First-principles data

Ti at the Σ11 [1-10] symmetric tilt grain boundary with (113) boundary plane in fcc Ir, Ir-site substitution, solute areal density 8.16 nm⁻²; r2SCAN + Landauer transport (remark: this method missed its lab check on pure metals' clean boundaries; the solute hardly binds there; the solute's site lies off the boundary plane; may not be converged); specific resistance added to the clean boundary's 0.942 fΩ m²; specific resistance 1.23 fΩ m²; mean electron reflection probability 71.4 %; Landauer conductance per area 0.5821 ×10¹⁵ S/m²
fcc Cu Σ5 (210)[001] symmetric tilt grain boundary with F segregant, Cu-site substitution, solute areal density 1.17 nm⁻²; PBEsol + Landauer transport (remark: the same calculation in r2SCAN missed its lab check on pure metals' clean boundaries; may not be converged); specific resistance added to the clean boundary's 0.109 fΩ m²; specific resistance 0.249 fΩ m²; mean electron reflection probability 22.4 %; Landauer conductance per area 0.9000 ×10¹⁵ S/m²
substitutional P on the Al site of the Σ9(221)[1-10] symmetric tilt grain boundary in CsCl-type NiAl, 4.06 solute atoms/nm²; r2SCAN + Landauer transport (remark: this method missed its lab check on pure metals' clean boundaries; a lower structure may exist; the solute changed the boundary's structure; may not be converged); specific resistance added to the clean boundary's 0.060 fΩ m²; specific resistance 1.17 fΩ m²; mean electron reflection probability 55.4 %; Landauer conductance per area 0.4731 ×10¹⁵ S/m²
F solute at the (11-21)[1-100] STGB in hcp Ru, Ru-site substitution, solute areal density 1.19 nm⁻²; r2SCAN + Landauer transport (remark: this method missed its lab check on pure metals' clean boundaries; may not be converged); specific resistance added to the clean boundary's 0.124 fΩ m²; specific resistance 0.520 fΩ m²; mean electron reflection probability 44.9 %; Landauer conductance per area 0.8641 ×10¹⁵ S/m²
Mn substituting for Al at the Σ3 (112)[1-10] symmetric tilt grain boundary in CsCl-type RuAl, 1.15 solute atoms per nm²; PBEsol + Landauer transport (remark: the same calculation in r2SCAN missed its lab check on pure metals' clean boundaries; what a magnetic solute adds depends strongly on the functional; the functionals differ on the solute's moment; may not be converged); specific resistance added to the clean boundary's 0.117 fΩ m²; specific resistance 0.739 fΩ m²; mean electron reflection probability 50.2 %; Landauer conductance per area 0.6797 ×10¹⁵ S/m²
F at the Σ19 symmetric tilt GB with boundary plane (116) and tilt axis [1-10] in bcc Mo, solute in interstitial positions, 1.63 per nm² of boundary area; r2SCAN + Landauer transport (remark: this method missed its lab check on pure metals' clean boundaries; may not be converged); specific resistance added to the clean boundary's 0.119 fΩ m²; specific resistance 0.970 fΩ m²; mean electron reflection probability 54.5 %; Landauer conductance per area 0.5617 ×10¹⁵ S/m²
Ti at the Σ3(111)[1-10] coherent twin boundary in fcc Rh, Rh-site substitution, solute areal density 5.33 nm⁻²; LAK + Landauer transport (remark: the same calculation in r2SCAN missed its lab check on pure metals' clean boundaries; may not be converged); specific resistance added to the clean boundary's 0.26 fΩ m²; specific resistance 0.328 fΩ m²; mean electron reflection probability 42.2 %; Landauer conductance per area 1.289 ×10¹⁵ S/m²
N_i at the Σ5(310)[001] STGB in L1_2 Al3Sc, 0.95 solute atoms/nm²; PBEsol + Landauer transport (remark: the same calculation in r2SCAN missed its lab check on pure metals' clean boundaries; may not be converged); specific resistance added to the clean boundary's 0.080 fΩ m²; specific resistance 1.84 fΩ m²; mean electron reflection probability 51.6 %; Landauer conductance per area 0.2812 ×10¹⁵ S/m²